DFT results

According to DFT-PBEsol, the (001) surface plane of Ca4PdIn (C2/c) (5.6 Å film) has a γ_surf of 0.6 J/m^2.
At the DFT-PBEsol level, the (0001) surface plane of hexagonal LaH3O3 (9.5 Å film) shows a γ_surf of 0.6 J/m^2.
At the PET-MAD-S 1.6+D3(BJ) (machine-learned potential) level, the (010) surface plane of Al2O3 (C2/c) (8.6 Å film) shows a γ_surf of 2.0 J/m^2. Experiment gives Al2O3 (phase not stated) a mean surface energy of 0.905 J/m² (face).
According to optB88-vdW, the (110) surface plane of AgCu4Zn5 (P4/mmm) (8.1 Å film) (remark: doubtful: it includes the strain energy of another functional's geometry) has a γ_surf of 1.5 J/m^2.
According to DFT-r2SCAN, the (100) surface plane of Cu8Si (I4/mmm) (15.0 Å film) has a γ_surf of 1.7 J/m^2.
According to PET-OMat-S (machine-learned potential), the (10-10) surface plane of LaNiIn (P-62m) (12.8 Å film) has a γ_surf of 0.9 J/m^2.
At the DFT-r2SCAN level, the (110) surface plane of MnCu2In (Fm-3m) (8.6 Å film) shows a γ_surf of 1.2 J/m^2.
At the AM05 level, the (110) surface plane of VCrFe2 (F-43m) (8.0 Å film) (remark: doubtful: it includes the strain energy of another functional's geometry) shows a γ_surf of 3.2 J/m^2.
According to DFT-PBEsol, the (101) surface plane of Sr2PdIn2Sn4 (I4/mmm) (17.0 Å film) has a γ_surf of 0.6 J/m^2.
According to SCAN+rVV10, the (100) surface plane of CdHg4Se4Te (I-4m2) (8.8 Å film) (remark: doubtful: it includes the strain energy of another functional's geometry) has a γ_surf of 0.3 J/m^2.
According to PET-MAD-S 1.6 (machine-learned potential), the (11-20) surface plane of MgCd3STe3 (P3m1) (6.7 Å film) has a γ_surf of 0.3 J/m^2.
According to DFT-PBEsol, the (100) surface of Ba3Pd2Ga2 (Immm) (8.7 Å film) has a γ_surf of 0.7 J/m^2.
According to DFT-r2SCAN, the (010) surface of Mg2TaN3 (C2/m) (13.9 Å film) has a γ_surf of 3.3 J/m^2.
According to DFT-r2SCAN, the (010) surface of KNaPdS2 (Cmc21) (5.5 Å film) has a γ_surf of 0.4 J/m^2.
At the optPBE-vdW level, the (001) surface plane of YNi4Sn6 (I-42m) (9.3 Å film) (remark: doubtful: it includes the strain energy of another functional's geometry) shows a γ_surf of 0.6 J/m^2.
According to MACE-MPA-0 (machine-learned potential), the (11-20) surface plane of PdNiCuIn2 (P3m1) (4.3 Å film) has a γ_surf of 0.8 J/m^2.
According to DFT-HSE06, the (10-10) surface plane of Hf2CrB6 (P6/mmm) (4.6 Å film) (remark: doubtful: it includes the strain energy of another functional's geometry) has a γ_surf of 3.3 J/m^2.
At the PET-MAD-S 1.6 (machine-learned potential) level, the (010) surface plane of La3Ru2Cu4 (C2/m) (6.3 Å film) shows a γ_surf of 1.1 J/m^2.
At the DFT-PBEsol level, the (111) surface plane of Fe (Fm-3m) (7.9 Å film) (remark: doubtful) shows a γ_surf of 2.9 J/m^2. Measurements on Fe (phase not stated) find a mean surface energy of 2 J/m² (at elevated temperature).
At the DFT-r2SCAN level, the (001) surface of SnZnO2 (P-1) (22.2 Å film) (remark: doubtful: it includes the strain energy of another functional's geometry) shows a γ_surf of 0.3 J/m^2.
At the DFT-PBEsol level, the (100) surface plane of Ba2MgB2S6 (C2/m) (5.0 Å film) shows a γ_surf of 0.5 J/m^2.
At the DFT-r2SCAN level, the (100) surface of Y2Sc2Ge2N (I4/mmm) (10.6 Å film) shows a γ_surf of 1.5 J/m^2.
According to PET-OMat-S (machine-learned potential), the (100) surface plane of NbCoAl (Pnma) (12.1 Å film) (remark: doubtful: the cell's symmetry or starting geometry may have kept it from a lower structure) has a γ_surf of 2.2 J/m^2.
At the DFT-HSE06 level, the (010) surface plane of FeCoSi (Pnma) (5.6 Å film) (remark: doubtful: it includes the strain energy of another functional's geometry) shows a γ_surf of 1.3 J/m^2.
At the N12 level, the (110) surface plane of Fe2NiGa (F-43m) (8.0 Å film) (remark: doubtful: it includes the strain energy of another functional's geometry) shows a γ_surf of 2.2 J/m^2.
According to PET-MAD-S 1.6 (machine-learned potential), the (110) surface plane of ZrTiPdIn (P4mm) (8.5 Å film) has a γ_surf of 1.4 J/m^2.
According to DFT-PBEsol, the (10-11) surface plane of α-Ti (19.8 Å film) has a γ_surf of 2.1 J/m^2. In the lab, Ti (P63/mmc) shows a mean surface energy of 1.7 J/m².
At the DFT-HSE06 level, the (100) surface plane of TiAu4 (I4/m) (12.9 Å film) (remark: doubtful: it includes the strain energy of another functional's geometry) shows a γ_surf of 1.7 J/m^2.
At the DFT-PBEsol level, the (010) surface plane of B5P2AsSb2 (Imm2) (6.8 Å film) shows a γ_surf of 1.5 J/m^2.
At the DFT-r2SCAN level, the (100) surface plane of YTaO4 (Pmn2_1) (10.6 Å film) (remark: doubtful: the cells may differ in a second way, such as a distortion that only some of them made, so their differences needn't come from the stated change) shows a γ_surf of 0.8 J/m^2.
At the DFT-PBEsol level, the (110) surface plane of Ag7Cu (P4/mmm) (6.1 Å film) shows a γ_surf of 1.2 J/m^2.
According to r2SCAN+rVV10, the (110) surface plane of Sc2RhZn (Fm-3m) (6.9 Å film) has a γ_surf of 1.6 J/m^2.